At the r2SCAN ΔSCF level, the O atom (of those within 4 Å) whose 1s level changes most at an O vacancy holding one H (charge -1; with two electrons trapped on metals) in amorphous ternary oxide containing indium and zinc in a mole ratio of 1 to 2 (remark: not checked against measurements; a learned potential made the glass; most sites may ionize in a larger cell; most sites are probably less stable than at charge +1) shows a 1-sigma scatter of the oxygen 1s core-electron binding energy shift (ΔCEBE) across 4 sites of 0.62 eV. According to r2SCAN with HSE06 band edges, interstitial tungsten in orthorhombic Ta3N5 (in the growth that favours it most, with chemical potentials relative to the elements of 0 eV for W) (remark: a lower state may be missing; not checked against measurements) has a formation energy at the VBM for charge state +4 of -4.66 eV, a formation energy at the VBM for charge state +3 of -3.17 eV and a formation energy at the VBM for charge state +2 of -1.68 eV. According to ωB97M-V//ωB97X-D3(BJ) (ωB97X-V for some structures), the vapor-phase conversion of MoF6 and TiCl4 into MoClF5 and TiCl3F by exchange of ligands has an Eckart-barrier tunneling enhancement factor at the highest saddle point at 100 °C of 1, an Eckart-barrier tunneling enhancement factor at the highest saddle point at 200 °C of 1, an Eckart-barrier tunneling enhancement factor at the highest saddle point at 300 °C of 1 and an Eckart-barrier tunneling enhancement factor at the highest saddle point at 400 °C of 1. At the transition-state theory on ωB97M-V//r2SCAN+rVV10 with a CCSD(T) cluster correction level, the reaction O-Si(nPr)(OMe)2* + H2O → O-Si(nPr)(OH)(OMe)* + MeOH (co-reactant's ligand exchange; following O-H* + Si(nPr)(OMe)3 → O-Si(nPr)(OMe)2* + MeOH; the grafted Si is bonded to one O of the surface) on amorphous SiO2 with 4.1 OH/nm² (1.45 nm² cell) (remark: r2SCAN+rVV10 missed its lab check on barriers; one patch of a glass that a learned potential made) shows a log10(rate/s⁻¹) per free site from the gas at 1 Torr, 100 °C of -9.4, a log10(rate/s⁻¹) per free site from the gas at 1 Torr, 200 °C of -7.2, a log10(rate/s⁻¹) per free site from the gas at 1 Torr, 300 °C of -5.7, a log10(rate/s⁻¹) per free site from the gas at 1 Torr, 400 °C of -4.7, a log10 of the rate coefficient in s⁻¹ for crossing the barrier out of the adsorbed state at 100 °C of -2.3 and a log10 of the rate coefficient in s⁻¹ for crossing the barrier out of the adsorbed state at 200 °C of 0.6. According to HSE, Cl on N's site in wurtzite GaN (P63mc) (charge +2) has an on-site IFC of Cl (softest axis) of 9.4 eV/Å², an on-site force constant of Cl along the intermediate principal axis of 9.5 eV/Å² and a maximum principal value of the onsite force-constant tensor Φ_ii of the chlorine atom of 9.5 eV/Å². At the ωB97M-V//ωB97X-D3(BJ) level, the gas-phase dissociation 1-C6H12⁺ → CH3CH2CH2CHCHCH2⁺ + H (parent molecule: 1-hexene) (remark: not checked against measurements) shows an energy change on dissociation at 0 K of 1.60 eV. According to r2SCAN+rVV10, OH on clean α-Al2O3(0001) (coverage 0.73 per nm², intact) has an energy cost of deforming the surface to its adsorbed geometry of 1.30 eV, an adsorbate contribution to the deformation energy of 0.01 eV, an interaction energy (E_int) of the distorted fragments, adsorbate and surface of -3.42 eV, a nonlocal dispersion contribution to the adsorption energy of -0.06 eV, a change in zero-point energy upon adsorption of 0.12 eV and a highest harmonic wavenumber of the adsorbate of 3883 1/cm. According to PBE0-D3(BJ)//ωB97X-D3(BJ), the formation of the PH3⁺/ZrCl4⁻ ion pair in electron collisions with free ZrCl4(PH3) molecules (remark: not checked against measurements) has a 0 K thermochemical limit for the reaction of 8.59 eV. At the r²SCAN level, a Ga atom (bonded to 5 O; 3.90 Å from the defect) at an O vacancy (charge +2; the missing O was bonded to 2 In and 2 Zn; nearest metals In at 2.4 Å, Zn at 2.4 Å, Zn at 2.5 Å, In at 2.7 Å and Ga at 3.4 Å) in low-density amorphous InGaZnO4 (5.24 g/cm³) (remark: such values missed their lab check; a learned potential made the glass) shows a ⁷¹Ga QCC (C_Q) of -9.2 MHz and a quadrupolar asymmetry of 0.72. According to transition-state theory on optB88-vdW//r2SCAN+rVV10, the reaction Mo(PhEt)2 → C16H19Mo* + H* (by C-H scission; Mo(PhEt)2 = bis(ethylbenzene)molybdenum) at a full inhibitor layer of (dimethylamino)trimethylsilane (bound by SiMe3(NMe2) → SiC5H14N* + ½ H2; 2.0 per nm²), less one molecule per cell, on clean Mo(110) (1.54 nm² cell, gas at 10 Pa) (remark: not checked against measurements; a structure isn't fully relaxed; assumes that the H is carried off; with estimated vibrations) has a log10 of the site-normalized net reaction rate in s⁻¹ at 150 °C, with competing channels neglected of 4.2, a log10 of the site-normalized net reaction rate in s⁻¹ at 250 °C, with competing channels neglected of 4.1 and a log10 of the site-normalized net reaction rate in s⁻¹ at 350 °C, with competing channels neglected of 4.1. At the GGA-PBEsol level, a 6-atom Al cluster on the bare, p(2×2)-reconstructed Si(100) surface with buckled dimers (unreacted with the surface) (remark: the same calculation in r2SCAN+rVV10 missed its lab check; the flat form isn't level) shows an energy of the heaped or upright form less the flat-lying form of 1.22 eV. According to GGA-PBEsol, randomly placed Pd vacancies in Pd2Al3 (P-3m1) (6.0 per 100 lattice sites, or 15% of the Pd sites) has a theoretical density of 5.65 g/cc and a ΔV/V_0 vs. the defect-free crystal with equal site count (uncertainty ≥ 0.5 percentage points) of -2.5 %. According to CCSD(T)//ωB97X-D3(BJ), the gas-phase DEA channel CH2NH2 + e⁻ → NH2⁻ + CH2 (parent molecule: aminomethyl radical) (remark: not checked against measurements) has a 0 K thermochemical limit for the reaction of 3.56 eV. At the scalar-relativistic CCSD(T) level, an isolated neutral Mn–Rb atom pair (lowest electronic state found, spin-unrestricted) (remark: unlike r2SCAN's) shows a net number of unpaired electrons at 0.35 Å of 2, a net number of unpaired electrons at 1.4 Å of 2, a net number of unpaired electrons at 2.6 Å of 6, a net number of unpaired electrons at 2.8 Å of 6 and a net number of unpaired electrons at 3 Å of 6. At the transition-state theory on r2SCAN+rVV10 level, tricarbonyl(cycloheptatriene)molybdenum adsorbed on a full inhibitor layer of acetylacetone (enol) (bound by Hacac → C5H7O2* + ½ H2; 2.7 per nm²), less one molecule per cell, on clean W(110) (1.48 nm² cell) (remark: not checked against measurements; with estimated vibrations) shows an Arrhenius activation energy of molecular desorption at 250 °C of 4.39 eV, a log10 of the attempt frequency for molecular desorption in s⁻¹ at 250 °C of 21.6, a base-10 logarithm of the rate constant for desorption of the intact molecule in s⁻¹ at 150 °C of -30.7, a base-10 logarithm of the rate constant for desorption of the intact molecule in s⁻¹ at 250 °C of -20.7 and a base-10 logarithm of the rate constant for desorption of the intact molecule in s⁻¹ at 350 °C of -13.9. According to ωB97M-V//ωB97X-D3(BJ), the gas-phase dissociation InCl2(OtBu) → InCl2 + OtBu (remark: not checked against measurements) has a BDE at 0 K of 3.04 eV. At the ωB97M-V//ωB97X-D3(BJ) level, the gas-phase dissociative electron attachment e⁻ + PhSH → Ph⁻ + SH (parent molecule: benzenethiol) (remark: not checked against measurements) shows a 0 K thermochemical limit for the reaction of 2.62 eV. At the r2SCAN+rVV10 level, an unsupported (111) nanosheet comprising 8 cationic layers of orthorhombic Pca21-HfO2 (polar axis c, with 4 H2O taken up on each face and 1 × (H⁺ taken off on the positive face and H⁺ added on the negative face) per 45 Å² cell) (remark: not checked against measurements) shows an ECoN in cation layer 7 (numbered from the positive face of the polarization) of 6.8 and an ECoN in cation layer 8 (numbered from the positive face of the polarization) of 6.7. According to ωB97X-D3(BJ), the gas-phase oxygen transfer Ru(PhEt) + N2O → RuO(PhEt) + N2 (PhEt: ethylbenzene) has a length of the newly formed Ru–O bond in the first product of 1.71 Å, a Ru-O Mayer BO (bond formed, product 1) of 1.80 and a first product's Hirshfeld charge on ruthenium of 0.35 e. According to RPBE//rev-vdW-DF2, orthorhombic MoI2 (#64) (remark: not checked against measurements) has a harmonic-phonon reaction enthalpy for formation from solid Mo and I2 gas (298 K, 1 bar) of -0.375 eV atom⁻¹. According to r2SCAN ΔSCF, carbon-site nitrogen paired with carbon-site oxygen in 4H-SiC (4H polytype, charge +1, on the C site with 4 Si at 1.89 Å, atom: Si with 1 O at 1.83 Å, 2 C at 1.87 Å and 1 Si at 2.41 Å, 1.8 Å from the defect) (remark: such values missed their lab check; the frozen core may make Si's shifts 10 to 20% too large) has a silicon 2p core-electron binding energy minus its value at the same site in the defect-free lattice of 0.94 eV, a Si 2p core-level binding energy shift relative to the average over Si sites in the perfect crystal of 0.96 eV, a Si 2p BE shift due to initial-state effects, relative to the same lattice site in the pristine bulk of 1.16 eV and a screening contribution to the Si 2p binding-energy shift with respect to the corresponding site in the pristine crystal of -0.22 eV. According to harmonic transition-state theory on optB88-vdW//rev-vdW-DF2, surface decomposition of SiH3OCH3* to SiH2OCH3* + H* on the Si termination of NbSi2(10-12) (remark: the same calculation in rev-vdW-DF2 missed its lab check on barriers) has a base-10 logarithm of the forward reaction rate constant in s⁻¹ at 200 °C of 13.0, a base-10 logarithm of the forward reaction rate constant in s⁻¹ at 300 °C of 13.1, a base-10 logarithm of the forward reaction rate constant in s⁻¹ at 400 °C of 13.1 and a log10 of the reactive sticking probability at 300 °C of 0.0. According to a collision-limit estimate on ωB97M-V//PBE0-D3(BJ), the gas-phase reaction TiBr(NMe2)3 → TiBr(NMe2)2 + NMe2 (remark: not checked against measurements; unsure, as CCSD(T) disagrees) has an upper bound on log10(k∞/s⁻¹) at 200 °C of -13.9, an upper bound on log10(k∞/s⁻¹) at 300 °C of -7.9 and an upper bound on log10(k∞/s⁻¹) at 400 °C of -3.7. At the B2GP-PLYP-D3(BJ)//ωB97X-D3(BJ) level, gaseous Fe(C4H6) (name: (butadiene)iron) (remark: not checked against measurements) shows an IP_vert of 6.93 eV and a VEA of 0.32 eV.